First-principles data

At the PBEsol (partly with r2SCAN force constants) + T-matrix and Boltzmann transport level, Gd_In in GaInZnO4 (R3m) (ordered crystal model, 1E20/cm3 uncharged defects, 300 K, relaxation-time approx.) (remark: the same calculation in r2SCAN missed its lab check; the real, disordered material conducts heat much less well) shows a phonon frequency (below which 50% of the heat is carried) of 1.6 THz and a phonon mean free path (below which 50% of the heat is carried) of 200 nm.